orthorhombic Li2 Pd1 Sr1 in Cmcm, orthorhombic by DFT-HSE06 -> density of states within about 0.2 eV of the Fermi energy 0.333 states/eV per atom, G_H 13.99 GPa, Young's modulus E in the Hill approximation 35.58 GPa, Poisson's ratio (Hill) 0.272, longitudinal sound velocity v_l (polycrystalline) 3.526 km s⁻¹, polycrystalline transverse sound velocity 1.973 km s⁻¹
monoclinic Co1 Si2 Zr2 in C2/m, monoclinic, -1.5% [001] uniaxial strain by DFT-PBEsol -> density of states within about 0.2 eV of the Fermi energy 0.698 states/eV per atom, strain energy per atom 2.771 meV atom⁻¹, longitudinal stress in uniaxial tension (+) or compression (−) -3.812 GPa
tetragonal Al1 Cr1 Pt6 in P4/mmm, tetragonal by DFT-r2SCAN -> density of states within about 0.2 eV of the Fermi energy 1.005 states/eV per atom, spin polarisation near the Fermi level 39.49 %, largest local spin magnetic moment μ_spin 3.298 μB
rhombohedral Bi1 In1 Pd3 Sn1 in R3, rhombohedral by DFT-r2SCAN (remark: doubtful) -> density of states within about 0.2 eV of the Fermi energy 0.368 states/eV per atom
trigonal Re2 S4 Se2 Ti1 in P3m1, trigonal, lattice fixed to that of NbRe2S4Se2 by DFT (LDA) -> density of states within about 0.2 eV of the Fermi energy 0.592 states/eV per atom
tetragonal Bi2 Mg1 Pb1 in P4/mmm, tetragonal by DFT-r2SCAN -> density of states within about 0.2 eV of the Fermi energy 0.444 states/eV per atom, mean magnitude of the group velocity on the Fermi surface 8.988 10⁵ m/s
orthorhombic Ni1 Si2 Ti1 in Pmn21, orthorhombic by BEEF-vdW -> density of states within about 0.2 eV of the Fermi energy 0.392 states/eV per atom
Ba2AgHg4Sb3 in P-4m2 by BEEF-vdW (remark: doubtful) -> density of states within about 0.2 eV of the Fermi energy 0.377 states/eV per atom
orthorhombic In1 La1 Pt4 in Cmmm, orthorhombic by DFT-r2SCAN -> density of states within about 0.2 eV of the Fermi energy 0.376 states/eV per atom
hexagonal Cr1 Mo1 Ru6 in P-6m2, hexagonal, uniaxial strain ∥ [11-20]: +3%, transverse dimensions constant by DFT-HSE06 (remark: doubtful: this method may have relaxed the cell to another structure than the given one) -> density of states within about 0.2 eV of the Fermi energy 0.762 states/eV per atom, strain energy per atom 15.15 meV atom⁻¹, longitudinal stress in uniaxial tension (+) or compression (−) 13.87 GPa
orthorhombic Mo1 Sn1 V2 in Ama2, orthorhombic, +0.75% equibiaxial strain in (010) by DFT-PBEsol (remark: doubtful: the average over energy may be far from the value at the Fermi level itself, and can even change the other way) -> density of states within about 0.2 eV of the Fermi energy 0.642 states/eV per atom
PtCoGeSi in Pm by SCAN -> density of states within about 0.2 eV of the Fermi energy 0.202 states/eV per atom
cubic Ga1 Mn2 Ti1 in Fm-3m, cubic by r2SCAN-L (remark: doubtful) -> density of states within about 0.2 eV of the Fermi energy 0.468 states/eV per atom, mean magnitude of the group velocity on the Fermi surface 2.072 10⁵ m/s, spin polarisation near the Fermi level -70.09 %, largest local spin magnetic moment μ_spin 2.015 μB
orthorhombic In3 Ni5 in Cmmm, orthorhombic, +0.8% equibiaxial strain in (010) by DFT-PBEsol -> density of states within about 0.2 eV of the Fermi energy 0.581 states/eV per atom, strain energy per atom 1.068 meV atom⁻¹, average in-plane stress (σ_xx + σ_yy)/2 (tensile > 0) 1.567 GPa
IrB2 in Pmmn, at 5 GPa by DFT-r2SCAN -> density of states within about 0.2 eV of the Fermi energy 0.258 states/eV per atom
trigonal As1 Br2 La2 in P-3m1, trigonal, lattice fixed to that of La2PBr2 by r2SCAN+D3(BJ) -> density of states within about 0.2 eV of the Fermi energy 0.327 states/eV per atom